Computed values

- HCHO adsorbed on Ru(0001) precovered with 2.9 PF3 per nm², 1.02 nm² cell: r²SCAN+rVV10//rev-vdW-DF2 (remark: the same calculation in rev-vdW-DF2 missed its lab check on clean surfaces) adsorption energy (negative values indicate binding) -1.64 eV, coverage-induced change in adsorption energy from the clean surface (positive if weaker) -0.04 eV
- β-Ga2O3 in C2/m, F on O's site next to Fe on Ga's site, charge 0, spin 2, on the O site with 3 Ga at a mean 1.91 Å and the Ga site with 6 O at a mean 2.00 Å, about C1 symmetry, nucleus: O with 2 Ga at 1.81 to 1.82 Å and 1 Fe at 1.98 Å, 1.98 Å from the atom with the most spin: PBEsol on HSE06 geometries ¹⁷O Fermi contact term -14.1 MHz, ¹⁷O anisotropic HFCC A_aniso (A∥ = A_iso + 2A_aniso) -1.01 MHz, nuclear quadrupole coupling constant of ¹⁷O 5.72 MHz, net unpaired spin inside the atomic Voronoi polyhedron 0.095 electrons
- amorphous In-Zn oxide (In:Zn = 1:1), O atom (bonded to 1 In and 3 Zn at 1.92 to 2.16 Å), defect-free, quenched sample 6: r2SCAN meta-GGA (remark: such values missed their lab check; a learned potential made the glass) ¹⁷O QCC (C_Q) -1.87 MHz, electric-field-gradient (EFG) asymmetry η 0.52
- sinoite (Si2N2O), substitutional Cr impurity at the Si site (Cr_{Si}), charge +1, spin 1/2, about C1 symmetry, nucleus: N with 1 Cr at 1.75 Å and 2 Si at 1.77 Å, 1.75 Å from the atom with the most spin: HSE06 hybrid DFT smallest-magnitude principal value of the ¹⁴N hyperfine tensor -3.46 MHz, ¹⁴N HFC principal value A_ii (second largest in magnitude) -8.21 MHz, largest-magnitude principal value of the ¹⁴N hyperfine tensor -22.9 MHz, part of the ¹⁴N hyperfine constant a_iso due to core-electron spin polarization 5.89 MHz
- the reaction H2* + F* → HF* + H* on Pt(111): optB88-vdW//rev-vdW-DF2 (remark: not checked against measurements) reaction energy for separately adsorbed reactants and products -1.22 eV
- gallium zinc oxide (amorphous, 1 Ga per 2 Zn), O atom (of those within 4 Å) whose 1s level changes most at an O vacancy (charge +2): r²SCAN ΔSCF (remark: not checked against measurements; a learned potential made the glass; most sites include a lasting rearrangement of the glass) O 1s XPS BE shift variability between sites (1 SD, n = 31) 0.53 eV
- gallium zinc oxide (amorphous, 1 Ga per 1 Zn), O atom (bonded to 3 Ga and 1 Zn; to 2 Ga and 1 Zn without the defect; 2.44 Å from the defect) at an O vacancy holding two H (charge 0; as two H on metals; the missing O was bonded to 2 Ga and 1 Zn; nearest metals Ga at 1.8 Å, Ga at 1.9 Å, Zn at 2.4 Å, Zn at 2.6 Å and Ga at 3.4 Å): HSE06 on r²SCAN geometries (remark: such values missed their lab check; a learned potential made the glass; includes a lasting rearrangement of the glass) ¹⁷O QCC (C_Q) 2.82 MHz
- rutile TiO2 in P42/mnm, Mg on Ti's site next to a vacancy of O, charge -1, spin 1/2, about C1 symmetry, nucleus: O with 3 Ti at 1.88 to 2.04 Å, 2.04 Å from the atom with the most spin, mean of 2 alike: HSE06 hybrid DFT ¹⁷O Fermi contact term 5.25 MHz, ¹⁷O anisotropic HFCC A_aniso (A∥ = A_iso + 2A_aniso) -2.38 MHz, net unpaired spin inside the atomic Voronoi polyhedron 0.015 electrons, spin-up minus spin-down s occupation in the atom's PAW sphere -0.001 electrons, PAW-sphere p spin population of the atom -0.006 electrons
- 6-layer stack of BN in Ab Bc Ca Bc Ca Bc stacking, stacking notation starts at the bottom, capitals mark anions: HSE06 on r²SCAN+rVV10 geometries (remark: not checked against measurements) wavefunction weight on layer 5 from the bottom at the conduction band edge E_c 11 %, wavefunction weight on layer 6 from the bottom at the conduction band edge E_c 1 %
- Mg and Zr co-doped wurtzite AlN (8.33% and 8.33% of cation sites, respectively), (0001)-oriented film at +1% biaxial strain, single Al40Mg4Zr4N48 special quasirandom structure, lowest unconstrained polarization-switching path found for 48 formula units: DFT-LDA (remark: not checked against measurements) polarization reversal barrier 74.9 meV per formula unit
- bare (111)-oriented Ir, band of the antisymmetric C-H stretch of CH3 bonded to N (the 2nd highest in wavenumber of 3 such; 8 modes per cell) at the reacting site after the step Hf(NMe2)4 → Hf(NMe2)3* + NMe2*, lateral cell size 1.0 nm²: r²SCAN+rVV10 (remark: not checked against measurements; the product may have lower forms) infrared intensity per cell for polarization perpendicular to the surface 40 km/mol
- hydroxylated (101) face of α-cristobalite SiO2 with 4.9 OH nm⁻² present as single silanols, band of the bend of OH bonded to Si (mixed with the Si-O stretch of OH bonded to Si; the lower in wavenumber of 2 such; 2 modes per cell) at the reacting site after the step Hf-O-H* + AlMe3 → Hf-O-AlMe2* + CH4 (earlier: HfCl4 binds at O-H and loses Cl as HCl, then H2O replaces the grafted group's Cl with OH, releasing HCl (three times)), lateral cell size 1.6 nm²: r²SCAN+rVV10 (remark: the product may have lower forms) weight of the assigned motion in the band 56 %
- Mo3Si in Pm-3n, Y impurity, chemical-potential range limited by precipitation of the pure elements or by vacancies forming spontaneously, without other compounds as competing phases: RPBE on r²SCAN geometries (remark: the same calculation in r2SCAN missed its lab check) activation energy for Mo-vacancy-mediated diffusion at equilibrium under Mo-rich conditions, referenced to the most stable site 4.50 eV, equilibrium activation energy for diffusion by the Mo vacancy mechanism, relative to its most stable site (Si-rich limit) 4.09 eV
- clean, distorted cubic TaN(100) surface, surface Ta atom (bonded to 5 N, and to C of the adsorbate; 0.6 Å below the adsorbate-free surface's top heavy atom) beside intact adsorbed AlMe2Cl, 0.65 nm⁻² coverage: PBEsol ΔSCF on r²SCAN+rVV10 geometries (remark: its lab check passed, but had no case like this; the thin slab distorts; the surface is metastable, as it has a lower form; the slab is probably too thin, so it may be 0.4 eV off; its calibration, in a metal, may not carry over) BE(Ta 4f7/2) relative to the Fermi edge with single-line experimental calibration 23.72 eV
- indium zinc oxide (amorphous, 2 In per 1 Zn), In atom (bonded to 6 O; 2.85 Å from the defect) at interstitial H (charge +1; as a hydroxyl; nearest metals Zn at 2.4 Å, In at 2.5 Å, Zn at 2.5 Å, In at 2.9 Å and Zn at 3.1 Å): r2SCAN meta-GGA (remark: not checked against measurements; a learned potential made the glass; without the cell's charged background, about 0.2 eV higher per unit of positive charge; with the core hole its sign may differ) initial-state indium 1s core-electron binding energy minus its mean value in the film without defects -0.43 eV, defect-induced initial-state shift in the In 1s binding energy of the same atom 0.33 eV
- product complex of the gas-phase protolysis MgCp2 + HCOOH → Mg(HCOO)Cp + CpH, spin singlet: PBE0-D3(BJ)//ωB97X-D3(BJ) (remark: not checked against measurements) enthalpy relative to the separated reactants at 298 K -93.1 kJ mol⁻¹
- AlAs in F-43m, Si_Al at the Al core of the 90° Shockley partial dislocation, Burgers vector 1/6⟨112⟩, line along ⟨110⟩, glide plane (111), core structure: glide set, with the double-period reconstruction, one defect per 16.1 Å of line: HSE06 on r²SCAN geometries (remark: not checked against measurements) equilibrium charge state q at the dislocation core for E_F = E_VBM + E_g/2 1 e, most stable charge state in the bulk with the Fermi level at mid-gap 1 e
- aqueous acid attack by H3O⁺ on cluster-modeled AlN (Al(OH)F(H2O)-NHAl(OH)2(H2O)) with hydrolytic Al-N bond rupture, reactants plus 3 explicit H2O, etchant conc. 1 M, hydrolysis route: ωB97M-V/C-PCM//B3LYP-D4 (remark: this method missed its lab check; the change with temperature is unreliable; the metal has fewer neighbors than in many solids, so may react far more easily than its film; the metal may hold too few waters; ωB97M-V's barriers on metals are below measured ones; forms with a further bridge, which can be much lower, were left out) log10 of the pseudo-first-order Eyring rate constant per bond in s⁻¹ at 80 °C and 1 mol/L etchant 0.8, log10 of the pseudo-first-order Eyring rate constant per bond in s⁻¹ at 160 °C and 1 mol/L etchant 2.9
- a-GeSe, reaction Ge-Se + NH3 → Ge-NH2 + H-Se of one molecule with one Ge-Se bond, single representative bond, d(Ge–Se) = 2.4 Å, ∠Ge–Se–Ge = 94°, attacked Ge bonded to 2 Se + 2 Ge, leaving Se to 2 Ge: transition-state theory on r²SCAN+rVV10 (remark: not checked against measurements; a learned potential made the glass; other bonds change too; a higher saddle may lie on the way; no tunnelling or back reaction) log10 of the pre-exponential factor in s⁻¹ at 900 °C, including the zero-point contribution 13.6
- aqueous reaction of HF with Hf(OH)3-NHHf(OH)3 (a model cluster for the oxidised surface of hafnium nitride) that breaks the Hf–N bond, 3 added explicit waters, c(etchant) = 1 mol/L, via initial addition of the new group to the metal: ωB97M-V/C-PCM//B3LYP-D4 (remark: this method missed its lab check; the metal has fewer neighbors than in many solids, so may react far more easily than its film; the metal may hold too few waters; ωB97M-V's barriers on metals are below measured ones; forms with a further bridge, which can be much lower, were left out) overall free-energy barrier ΔG‡ (25 °C, largest climb from the reactants or any earlier minimum) 82.3 kJ mol⁻¹, log10 of the pseudo-first-order Eyring rate constant per bond in s⁻¹ at 25 °C and 1 mol/L etchant -1.6
- diffusion of the pair of substitutional Sb and a vacancy on Si sites along the (101) twin boundary in C54 TiSi2, with a the shortest axis and c the longest: r2SCAN meta-GGA (remark: not checked against measurements) ΔE_seg (reference: same defect in bulk TiSi2, negative = segregation favored) -1.17 eV
- amorphous multicomponent oxide with In, Ga and Zn cations in a mole ratio of 1:4:1, Ga atom (bonded to 4 O; 3.97 Å from the defect) at an O vacancy with one H 3.1 Å away (charge -1; as H on metal; the missing O was bonded to 3 Ga; the metals nearest to the vacant site are Ga at 1.6 Å, Ga at 2.3 Å, Ga at 2.6 Å, Ga at 3.0 Å and Zn at 3.2 Å): r2SCAN meta-GGA (remark: such values missed their lab check; a learned potential made the glass; it may ionize in a larger cell; metals trap two of the electrons, and in HSE06 such forms are almost never as stable as charge +1; includes a lasting rearrangement of the glass) ⁷¹Ga QCC (C_Q) -14.3 MHz, electric-field-gradient (EFG) asymmetry η 0.88
- indium zinc oxide (amorphous, 5 In per 1 Zn), O atom (of a hydroxyl; neighbours Zn at 1.98 Å (which has 4 O), Zn at 2.12 Å (5 O), In at 2.21 Å (6 O); H at 1.026 Å; 1.03 Å from the defect) at interstitial H (charge +1; as a hydroxyl; nearest metals Zn at 2.5 Å, Zn at 2.5 Å, In at 2.7 Å, In at 2.7 Å and In at 2.8 Å): LAK ΔSCF on r²SCAN geometries (remark: a learned potential made the glass; without the cell's charged background, about 0.2 eV higher per unit of positive charge) ΔE_B(O 1s) with respect to the pristine-film O average 1.26 eV
- indium gallium oxide (amorphous, 1 In per 2 Ga), In atom (bonded to 6 O; 3.62 Å from the defect) at an O vacancy with one H 2.7 Å away (charge -1; as H on metal; the missing O was bonded to 1 In and 2 Ga; the metals nearest to the vacant site are Ga at 0.8 Å, In at 2.3 Å, Ga at 2.8 Å, Ga at 3.2 Å and Ga at 3.5 Å): r2SCAN meta-GGA (remark: such values missed their lab check, which had only other elements; a learned potential made the glass; metals trap two of the electrons, and in HSE06 such forms are almost never as stable as charge +1) nuclear quadrupole interaction constant C_Q(¹¹⁵In) 142 MHz, electric-field-gradient (EFG) asymmetry η 0.73
- CdTe, F-vacancy pair (F_{Te}–V_{Cd}), charge -1, atom: F with 2 Cd at 2.21 to 2.22 Å, part of the defect: HSE06 ΔSCF on r²SCAN geometries (remark: such values missed their lab check, which had only other elements) F 1s XPS chemical shift vs. F on the Te site (q = +1) -0.54 eV
- EtOH adsorbed on bare α-Al2O3(1-102), 0.82 intact molecules per nm²: r²SCAN+rVV10 d_min(O_ads-Al_surf) 1.91 Å, closest H···O hydrogen-bonding contact from adsorbate O-H to the acceptor O 1.59 Å, maximum adsorption-induced O–H bond length change 0.067 Å, maximum adsorption-induced C–O bond length change 0.014 Å
- tetragonal rutile SnO2, In-In pair (In_{Sn}–In_{Sn}), spin-3/2 center with charge +1 and roughly C1 symmetry: r²SCAN on HSE06 geometries (remark: a lower, rearranged state exists; a state with opposed spins is lower; the ground state is unsure) total net spin on indium atoms -0.02 electrons, total net spin on oxygen atoms 3.08 electrons, total net spin on tin atoms -0.06 electrons
- amorphous multicomponent oxide with In, Ga and Zn cations in a mole ratio of 2:1:1, Zn atom (bonded to 4 O; 3.49 Å from the defect) at interstitial H (charge -1; as H on metal; nearest metals In at 1.8 Å, In at 2.7 Å, Zn at 2.8 Å, Zn at 2.9 Å and Zn at 3.5 Å): r2SCAN meta-GGA (remark: not checked against measurements; a learned potential made the glass; usually not the lowest form at this charge; without the cell's charged background, about 0.2 eV higher per unit of positive charge; with the core hole its sign may differ) initial-state zinc 1s core-electron binding energy minus its mean value in the film without defects -0.31 eV, defect-induced initial-state shift in the Zn 1s binding energy of the same atom -0.57 eV
- Ag at the Σ3 (112)[1-10] coherent twin boundary in bcc W, W-site substitution, solute areal density 8.13 nm⁻²: r²SCAN + Landauer transport (remark: this method missed its lab check on pure metals' clean boundaries; the solute changed the boundary's structure; may not be converged) solute-induced increase in specific grain boundary resistance 0.488 fΩ m², resistance-area product 1.48 fΩ m², mean reflection coefficient for electrons 55.4 %, Landauer conductance divided by cross-sectional area 0.3735 ×10¹⁵ S/m²
- HfSiO4 in I41/amd, P-Si pair (P_{Si}–Si_{Hf}), charge +1, atom: O with 1 P at 1.51 Å and 1 Hf at 2.10 Å, 1.5 Å from the defect: PBEsol ΔSCF on r²SCAN geometries (remark: such values missed their lab check) O 1s core-electron binding energy shift (ΔCEBE) relative to the pristine lattice 0.61 eV
- fivefold site of GaF3(01-12), reaction GaBr3* → Ga vacancy + GaBr3(g) at a top Ga atom (originally bonded to 5 F), lateral cell area of 2.01 nm²: rev-vdW-DF2//r²SCAN+rVV10 (remark: not checked against measurements; a state may be metastable) ΔE_des of the etch product 1.79 eV
- a vacancy of O at the head-to-tail 90° domain wall on (011) in polar orthorhombic (Pca21) Hf0.5Zr0.5O2, a twin that exchanges b and c, by the operation (a,c,b), cations ordered in planes that alternate along a, charge 0, defect at (0.25, 0.75, 0.75) of the non-polar parent's cell, 3-fold O site, one defect per 75 Å² of wall: LDA on r²SCAN+rVV10 geometries (remark: not checked against measurements) absolute energy difference between the two domains 0.002 eV